rock-salt GeSe (Fm-3m, #225) by DFT (PBEsol) → GH 50.33 GPa, Young's modulus E in the Hill approximation 121.0 GPa, stiffness matrix element C11 190.8 GPa, stiffness matrix element C12 5.98 GPa, stiffness matrix element C44 32.70 GPa, isotropic Poisson ratio (VRH) 0.202
MgCdZnTe₃ (P3m1, #156) by PET-OMAD-S+D3(BJ) (machine-learned potential) → GH 13.97 GPa, Young's modulus E in the Hill approximation 37.96 GPa, stiffness matrix element C11 66.52 GPa, stiffness matrix element C12 34.36 GPa, stiffness matrix element C13 31.07 GPa, stiffness matrix element C33 76.01 GPa
NbCr₄MoC₆ (P-6m2, #187) by PET-OMat-S (machine-learned potential) → GH 230.6 GPa, Young's modulus E in the Hill approximation 562.0 GPa, stiffness matrix element C11 581.1 GPa, stiffness matrix element C12 155.3 GPa, stiffness matrix element C13 199.6 GPa, stiffness matrix element C33 754.7 GPa
Co₃RuGeSi₃ (R3, #146) by SevenNet-l3i5 (machine-learned potential) → GH 68.96 GPa, Young's modulus E in the Hill approximation 183.4 GPa, stiffness matrix element C11 273.1 GPa, stiffness matrix element C12 131.6 GPa, stiffness matrix element C13 126.7 GPa, stiffness matrix element C33 297.9 GPa
ordered MgSe₀.₈Te₀.₂ (I-4m2, #119) by PET-OMat-S+D3(BJ) (machine-learned potential) → GH 13.62 GPa, Young's modulus E in the Hill approximation 37.22 GPa, stiffness matrix element C11 69.54 GPa, stiffness matrix element C12 29.46 GPa, stiffness matrix element C13 40.94 GPa, stiffness matrix element C33 54.78 GPa
AgH (P6₃mc, #186) by DFT (LDA) → GH 28.11 GPa, Young's modulus E in the Hill approximation 77.93 GPa, stiffness matrix element C11 150.0 GPa, stiffness matrix element C12 97.56 GPa, stiffness matrix element C13 91.52 GPa
In₆PN₅ (P31m, #157) by PET-OMAD-S (machine-learned potential) → GH 45.10 GPa, Young's modulus E in the Hill approximation 119.7 GPa, stiffness matrix element C11 179.9 GPa, stiffness matrix element C12 89.08 GPa, stiffness matrix element C13 75.04 GPa, stiffness matrix element C33 200.1 GPa
HfTiVN3 (P-3m1), P-3m1 order with 33% unlike pairs by SevenNet-l3i5 (machine-learned potential) → GH 99.84 GPa, Young's modulus E in the Hill approximation 266.6 GPa, frequency of the highest optical mode at Γ in the computed cell 610.5 cm^-1, relative energy vs. P3m1 ordering -20.74 meV/atom, isotropic Poisson ratio (VRH) 0.335, longitudinal sound velocity vl (polycrystalline) 6.749 km s⁻¹
Ni₃Ag₃Sn₂ (P4mm, #99) by MACE-MPA-0 (machine-learned potential) → GH 28.50 GPa, Young's modulus E in the Hill approximation 77.21 GPa, stiffness matrix element C11 129.6 GPa, stiffness matrix element C12 71.59 GPa, stiffness matrix element C13 73.65 GPa, stiffness matrix element C33 103.7 GPa
Ga₄P₂AsSb (Cm, #8) by GFN1-xTB (tight binding) → GH 31.21 GPa, Young's modulus E in the Hill approximation 80.23 GPa
ordered Mg₀.₇₅Zn₀.₂₅F₂ (Cmmm, #65) by SevenNet-l3i5 (machine-learned potential) → GH 45.59 GPa, Young's modulus E in the Hill approximation 117.1 GPa, isotropic Poisson ratio (VRH) 0.284, longitudinal sound velocity vl (polycrystalline) 6.590 km s⁻¹, speed of sound (shear waves, polycrystal) 3.618 km s⁻¹, Debye characteristic temperature from elastic data 531.5 K
CoPdGeSi (Pmn2₁, #31) by SevenNet-0 (machine-learned potential) (remark: doubtful: it relaxed to a cell whose proportions differ from the given one's by over 8%) → GH 37.63 GPa, Young's modulus E in the Hill approximation 104.4 GPa, isotropic Poisson ratio (VRH) 0.387, longitudinal sound velocity vl (polycrystalline) 5.081 km s⁻¹, speed of sound (shear waves, polycrystal) 2.179 km s⁻¹, Debye characteristic temperature from elastic data 304.6 K
HgAg₃ (Pm-3m, #221), constrained to the HgTi₃ lattice by PET-OMAD-S (machine-learned potential) → GH 39.48 GPa, Young's modulus E in the Hill approximation 107.1 GPa, stiffness matrix element C11 160.6 GPa, stiffness matrix element C12 105.3 GPa, stiffness matrix element C44 50.19 GPa, isotropic Poisson ratio (VRH) 0.356
PbSi₇ (Pm, #6) by GFN1-xTB (tight binding) → GH 31.79 GPa, Young's modulus E in the Hill approximation 82.07 GPa, isotropic Poisson ratio (VRH) 0.291, longitudinal sound velocity vl (polycrystalline) 5.564 km s⁻¹, speed of sound (shear waves, polycrystal) 3.022 km s⁻¹, Debye characteristic temperature from elastic data 347.6 K
CdCo2O3 (C2/m) by PET-OMat-S (machine-learned potential) (remark: doubtful) → GH 56.97 GPa, Young's modulus E in the Hill approximation 151.2 GPa, isotropic Poisson ratio (VRH) 0.327, longitudinal sound velocity vl (polycrystalline) 5.645 km s⁻¹, speed of sound (shear waves, polycrystal) 2.861 km s⁻¹, Debye characteristic temperature from elastic data 428.5 K
TiSiC₂ (P3m1, #156) by SevenNet-l3i5 (machine-learned potential) → GH 53.54 GPa, Young's modulus E in the Hill approximation 146.1 GPa, stiffness matrix element C11 270.7 GPa, stiffness matrix element C12 117.1 GPa, stiffness matrix element C13 154.1 GPa, stiffness matrix element C33 224.2 GPa